## orthorhombic Ta2NiS5(021) slab (Cmcm), S termination above S, Ta, Ni and S
r²SCAN+rVV10 results
surface energy σ: 0.4 J m-2

## Ba2CuO3 (Immm), (101) surface, ending in Ba over O
r2SCAN results
remark: The ionisation energy lies outside the usual range, so it may be wrong
surface energy σ: 1.0 J m-2

## LaB2O4Cl (P-1), (011) surface, ending in O over BO
r2SCAN results
surface energy σ: 0.5 J m-2

## tetragonal LaCuOS(102) slab (P4/nmm), CuO termination above LaS
r2SCAN results
surface energy σ: 0.7 J m-2

## tetragonal TbBi2O4Br(102) slab (P4/mmm), O termination above O and Bi
r2SCAN results
surface energy σ: 0.6 J m-2

## Cs2Al2As2O7 (Imm2), (010) surface, ending in half a plane of Cs2O over AlO
r2SCAN results
surface energy σ: 0.8 J m-2

## AgSbAsO6 (C2/c), (11-2) surface, ending in O over O and O
r2SCAN results
surface energy σ: 0.8 J m-2

## orthorhombic La5Ni6In11(100) slab (Cmmm), In termination above 2 La
r2SCAN results
surface energy σ: 1.1 J m-2

## HfTiO4 (I41md), (100) surface, ending in O over HfTiO2
r2SCAN results
surface energy σ: 0.9 J m-2

## rhombohedral Ag6MnF12(0001) slab (R-3), 3 F termination above 3 F and 3 Ag
r2SCAN results
surface energy σ: 0.2 J m-2

## tetragonal Sr5Ge3(101) slab (I4/mcm), half a layer of Sr termination above Sr and Ge
r2SCAN results
surface energy σ: 0.7 J m-2

## tetragonal Zr4CuP(100) slab (P4/mcc), half a layer of Cu termination above Zr
r2SCAN results
surface energy σ: 2.0 J m-2

## W17O47 (P2/m), (100) surface, ending in O over W, O, O and WO2
r2SCAN results
surface energy σ: 0.9 J m-2

## tetragonal NbP2S8(001) slab (P-4n2), 2 S termination above P
r2SCAN results
surface energy σ: 0.1 J m-2

## tetragonal UAsP(100) slab (P4/nmm), UAsP termination above UAsP
r2SCAN results
surface energy σ: 1.4 J m-2

## monoclinic YBiO4(001) slab (P2/c), half a layer of O termination above half a layer of O, O and YBi
r2SCAN results
surface energy σ: 1.3 J m-2

## monoclinic Ge(SeO3)2(011) slab (P2_1/c), O termination above Se and O
r2SCAN results
surface energy σ: 0.6 J m-2

## cubic TiW(111) slab (Fd-3m), Ti termination above W
r2SCAN results
surface energy σ: 2.5 J m-2

## hexagonal NiGe(10-10) slab (P6_3/mmc), Ge termination above 2 Ni
r2SCAN results
surface energy σ: 1.4 J m-2

## hexagonal VS(10-12) slab (P6_3/mmc), S termination above 2 V
r2SCAN results
surface energy σ: 1.2 J m-2

## tetragonal ordered Mg0.5Cd0.5Te(112) slab (P-4m2), MgCdTe2 termination above MgCdTe2
r²SCAN+rVV10 results
surface energy σ: 0.4 J m-2

## monoclinic Y2Rh2In3(31-1) slab (C2/m), Rh termination above Y
r2SCAN results
surface energy σ: 1.0 J m-2

## MoO(SO4) (P-1), (100) surface, ending in S over O
r²SCAN+U results
surface energy σ: 0.5 J m-2

## V3Co20B6 (Fm-3m), (100) surface, ending in half a plane of V over B
r2SCAN results
surface energy σ: 3.0 J m-2